Within DFT-PBEsol, TiLi2Al (space group Fm-3m) (remark: without LO-TO splitting) is found to have a maximum zone-center phonon frequency (no LO-TO splitting) of 473 cm^-1.

hexagonal TaC (space group No. 194) was studied in MACE-MPA-0 (machine-learned potential) (remark: without LO-TO splitting), where its maximum zone-center phonon frequency (no LO-TO splitting) equals 524 cm^-1.